First-principles data

formula  case  functional  remark  result
Ni(tmeda)Cl2* + Al(CH3)2Cl* → Ni(tmeda)Cl* + Al(CH3)2Cl2* over Al-terminated NiAl(100)  tmeda: tetramethylethylenediamine  r2SCAN+rVV10//rev-vdW-DF2  the same calculation in rev-vdW-DF2 missed its lab check; the barrier may be far too high, as the path may not begin at the reactant's lowest pose  reaction barrier referenced to the separately adsorbed reactants 1.50 eV
clean C54 TiSi2(001) surface  Si atom (bonded to H, and to 2 Si and 2 Ti of the surface) of intact adsorbed SiH3, coverage 0.64 × 10¹⁴ cm⁻²  RPBE ΔSCF on r2SCAN+rVV10 geometries  not checked against measurements; the thin slab distorts; the surface is metastable, as it has a lower form  Si 2p3/2 BE shift from Si with 4 bonded H neighbors in SiH4 vapor (WF of the adsorbate-free surface added) -3.40 eV